SOGGA run on ζ′-Au₅Sn finished: average DOS within approximately ±0.4 eV of the Fermi level = 0.286 states/eV per atom
r2SCAN meta-GGA run on Ti8Co5Ir3 [I4/mmm] finished: total magnetic moment per atom = 0.4 μB per atom
rVV10 run on PbZnTe₂ [P3m1] finished: theoretical bandgap energy = 0.0 eV
DFT-LDA run on ScAl2 [P6/mmm], (11-20) surface, 13.4 Å film finished: average DOS within approximately ±0.2 eV of the Fermi level = 0.534 states/eV per atom
HSE12s run on Ag₂FeSiS₄ [Pc] finished: highest spin moment of any atom = 3.523 Bohr magnetons
HSE06 hybrid DFT run on CdF2 [P42/mnm], (110) surface, 14.5 Å film finished: surface energy = 0.4 J/m^2
DFT-LDA run on MnAsSe [P2₁/c], (001) face, film thickness 8.0 Å (remark: doubtful: it includes the strain energy of another functional's geometry) finished: surface energy = 1.0 J/m^2
HSE06 hybrid DFT run on CdCN₂ (cadmium cyanamide) [R3̄m], Ge_Cd, 1/16 substitution finished: theoretical maximum bandgap in the neighbourhood of the Fermi energy = 3.270 eV, theoretical E_LUMO − E_HOMO = 3.270 eV
optB88-vdW run on ZrMoN [P4/nmm], (101) face, film thickness 11.8 Å (remark: doubtful: it includes the strain energy of another functional's geometry) finished: surface energy = 3.4 J/m^2
r2SCAN meta-GGA run on Y6TaNbO14 [C2/m], neutral O vacancy (site 4 of 5), 44-atom cell finished: theoretical maximum bandgap in the neighbourhood of the Fermi energy = 1.982 eV
DFT-LDA run on Mg₄IrRh₃ [R3̄m], Cd_Mg (next to 3 Ir and 5 Rh), 1/16 substitution (remark: doubtful: it includes the strain energy of another functional's geometry) finished: substitution energy = 0.9 eV
PBEsol+U+SOC run on UNCl (uranium nitride chloride) [P4/nmm] finished: highest spin moment of any atom = 1.408 Bohr magnetons, magnitude of the largest atomic orbital magnetic moment = 1.319 Bohr magnetons
WC run on ordered K₀.₂Na₀.₈I [Immm] (remark: doubtful: it includes the strain energy of another functional's geometry) finished: formation energy from the elements = -1.5 eV atom⁻¹
r²SCAN+rVV10 run on Fe₂Pt₅Ni₃ [P4/mmm], Ir_Pt (site 2 of 3), 4% Ir doping finished: average DOS within approximately ±0.4 eV of the Fermi level = 0.902 states/eV per atom, spin polarization near the Fermi level = -56.23 %, cell spin magnetic moment = 55.55 Bohr magnetons, highest spin moment of any atom = 3.296 Bohr magnetons
DFT (PBEsol) run on AgCdInSe₃ [Cm] (remark: without LO-TO splitting) finished: maximum zone-center phonon frequency (no LO-TO splitting) = 217 cm^-1
r2SCAN meta-GGA run on HfTi₃CrC₅ [R3m], V_C⁰ (site 5 of 5), 40 atoms per supercell finished: average nearest-neighbor outward relaxation at the defect site = 0.102 Å, maximum host-atom displacement = 0.116 Å
DFT-LDA run on Ti3V2Al [Cmmm] finished: theoretical bandgap energy = 0.0 eV
r²SCAN+SOC run on Hf2CSb [R-3m], Si substituting for Sb, 1 in 7 finished: average DOS within approximately ±0.4 eV of the Fermi level = 0.497 states/eV per atom
r2SCAN meta-GGA run on Ag₂SiAs₂ [I4̄2d] finished: V/N = 21 A^3/atom
r2SCAN meta-GGA run on In4Sn [P4/nbm], (101) surface, 9.2 Å film finished: work function φ = 4.1 eV
PET-OMat-S (machine-learned potential) run on Mn₂Fe₄Co [R3m] finished: lowest optical phonon frequency at Γ (imaginary shown as negative) = 65.77 cm^-1
HSE03 run on Co₁₀NiCu [P3m1], Ru_Co (site 2 of 10), 3.33% Ru doping (remark: doubtful: the cells may be in different spin or electronic states, so their differences needn't come from the stated change) finished: average DOS within approximately ±0.4 eV of the Fermi level = 0.419 states/eV per atom, spin polarization near the Fermi level = -47.14 %, cell spin magnetic moment = 56.83 Bohr magnetons, highest spin moment of any atom = 2.033 Bohr magnetons
r2SCAN meta-GGA run on Cs₂SrCdCl₆ [Fm3̄m] finished: theoretical maximum bandgap in the neighbourhood of the Fermi energy = 4.913 eV, theoretical E_LUMO − E_HOMO = 4.913 eV
r2SCAN meta-GGA run on KNa₂P [Pmmn], Pᵢ⁰, 32 atoms per supercell finished: cell spin magnetic moment = 1 Bohr magnetons, highest spin moment of any atom = 0.203 Bohr magnetons
DFT-LDA run on LaNi₂SnP [P4/nmm], (100) face, film thickness 8.5 Å finished: average DOS within approximately ±0.2 eV of the Fermi level = 0.733 states/eV per atom
HISS run on Cd₄Zn₃SeS₆ [C2], two solute atoms far from each other (remark: doubtful: it includes the strain energy of another functional's geometry) finished: E_int of the pair (< 0 for attraction) = -0.014 eV
r2SCAN meta-GGA run on CoNi₇Si₂Ge₂ [Pm], Ga_Si (next to 10 Ni), 1/4 substitution finished: average DOS within approximately ±0.4 eV of the Fermi level = 0.461 states/eV per atom
MACE-MPA-0 (machine-learned potential) run on Y₃NiIn₂Ga₃ [P6̄2m], (101̄0) face, film thickness 6.1 Å finished: surface energy = 0.8 J/m^2
r2SCAN meta-GGA run on NiS₂ (nickel disulfide) [Pnnm], (100) face, film thickness 18.1 Å finished: work function φ = 5.2 eV
DFT (PBEsol) run on NaMnCl3 [R-3] (remark: doubtful) finished: average electron effective mass = 4.71 m₀
r2SCAN meta-GGA run on Y₈Ru [P6̄2m], V_Y⁰ (13-fold site), 27 atoms per supercell finished: average DOS within approximately ±0.4 eV of the Fermi level = 1.270 states/eV per atom
HSE03 run on BaOsFeO₆ [P312], Feᵢ⁰, 27 atoms per supercell finished: cell spin magnetic moment = 16 Bohr magnetons, highest spin moment of any atom = 4.045 Bohr magnetons